Calculated properties

Q: What does optB88-vdW//rev-vdW-DF2 give for the reaction Ru(hfac)2(CO)2* → Ru(hfac)2(CO)* + CO* on Ru(0001) precovered with 5.0 O per nm² (1.59 nm² cell, hfac: hexafluoroacetylacetonate) (remark: the same calculation in rev-vdW-DF2 missed its lab check on clean surfaces' barriers; any barrier to entering the layer is left out)?
A: The TS energy vs. gas-phase reactant is -2.22 eV.

Task: estimate the RPBE//rev-vdW-DF2 result for the decomposition of surface-bound MoOCl$_4$ to surface-bound MoOCl$_3$ and Cl on Mo(321) with 7.2 coadsorbed CO per nm² (slab area 1.11 × 10⁻¹⁴ cm² per cell) (remark: the layer rearranges into a higher form than its reference, and a lower one may exist; any barrier to entering the layer is left out).
Answer: TS energy vs. gas-phase reactant -1.77 eV

Task: estimate the optB88-vdW//rev-vdW-DF2 result for RhH(CO)$_4$* dissociation to Rh(CO)$_4$* + H* on H/Rh(111) with an initial coverage of 9.9 H atoms/nm² (slab area 1.01 × 10⁻¹⁴ cm² per cell) (remark: the same calculation in rev-vdW-DF2 missed its lab check on clean surfaces' barriers).
Answer: TS energy vs. gas-phase reactant -3.35 eV